Simulation summary

Crystal & Space group & System & Functional & Remark & Result \\
\hline
Hf2Pt9Ga & P4/mmm & neutral Ga-on-Pt antisite (site 3 of 4), 24-atom cell, from the pure elements & hybrid DFT (HSE06) & doubtful: it includes the strain energy of another functional's geometry & defect formation energy 1.2 eV \\
trigonal intermetallic HfTaNb & P3m1 & (112̄0) surface plane, slab thickness = 9.4 Å & r2SCAN+SOC & - & work function 4.6 eV \\
trigonal ordered Hf₁.₅Zr₀.₅BiP & P3m1 & scandium substituting for zirconium (Sc_Zr), 1 in every 4 substituted & HISS & - & density of states within about 0.4 eV of the Fermi level 0.264 states/eV per atom \\
monoclinic TiSnPt₂Se₈ (titanium tin platinum selenide) & C2/m & neutral selenium vacancy (V_Se) (site 4 of 4), 24-atom supercell, referenced to the pure elements & rVV10 & doubtful: it relaxed to a cell whose proportions differ from the given one's by over 8% & defect formation energy 0.9 eV \\
rhombohedral intermetallic Pt₂NiAl₃ & R3m & neutral platinum vacancy (V_Pt) (next to 5 Al and 3 Ni), 24-atom supercell, referenced to the pure elements & r2SCAN+SOC & doubtful: it includes the strain energy of another functional's geometry & defect formation energy 3.1 eV \\
cubic BaSi₂ & - & manganese substituting for silicon (Mn_Si), 1 in every 16 substituted & DFT (r2SCAN) & doubtful & substitution energy 0.6 eV \\
CdCN2 & R-3m & (11-20) surface, 15.9 Å film & PET-OMAD-S (machine-learned potential) & - & surface energy 0.5 J/m² \\
CrGeO4 & I41md & (100) surface, 9.3 Å film & r2SCAN+rVV10 & - & density of states within about 0.2 eV of the Fermi level 0.204 states/eV per atom; spin polarisation near the Fermi level 100 %; largest spin moment on one atom 2.261 μB \\
tetragonal intermetallic RuRh₂NiAl₄ & P4mm & - & DFT-PBEsol & without LO-TO splitting & top optical phonon 412 cm⁻¹ \\
rhombohedral intermetallic Co₃Cu₄ & R3m & - & MEAM (force field) & - & shear modulus (Hill average) 62.52 GPa; Young's modulus (Hill average) 167.8 GPa; elastic constant C11 281.4 GPa; elastic constant C12 133.9 GPa; elastic constant C13 122.2 GPa; elastic constant C33 273.2 GPa \\
monoclinic TaSn₂SSe₅ & Cm & neutral selenium vacancy (V_Se) (site 3 of 5), supercell size: 27 atoms & rev-vdW-DF2 & - & density of states within about 0.4 eV of the Fermi level 0.315 states/eV per atom \\
Sn2NiF6 & - & Pt substituting for Ni in a sheet, 1 in 4 & N12 & doubtful & electron affinity 5.4 eV \\